DFT results

We ran r²SCAN on a film with its surfaces parallel to the (100) planes of HfRhSi (about 13 Å thick, with Zr for the outermost Hf) and found that its vacuum work function is 2.60 eV.
We ran PBEsol on the (0001) surface of RuRh (space group P-3m1) (17.1 Å film) and found that its vacuum work function is 5.21 eV.